- Li2S(11-20) slab (space group P6_3/mmc), 3.9 Å thick film: HSE06@PBE VBM depth below vacuum 5.4 eV
- Cs2SrZn2S4(010) slab (space group C2/m), 6.1 Å thick film: HISS VBM depth below vacuum 4.4 eV
- InGa4As5(010) slab (space group Cm), 6.1 Å thick film: PBEsol VBM depth below vacuum 5.0 eV
- MgLaNO(100) slab (space group Pca2_1), 5.7 Å thick film: r²SCAN VBM depth below vacuum 3.4 eV
- TiS2 (space group R3m), sheet, 1 layer: r2SCAN+D3(BJ) VBM depth below vacuum 7.1 eV
- MgZn4Se4Te(010) slab (space group Imm2), 6.1 Å thick film: SG4 VBM depth below vacuum 5.1 eV
- BaTlAs(11-20) slab (space group P3m1), 6.9 Å thick film: MGGAC VBM depth below vacuum 3.5 eV
- SnInSbTe4 (space group R3m), sheet, 2 layers: rev-vdW-DF2 (remark: doubtful) VBM depth below vacuum 5.4 eV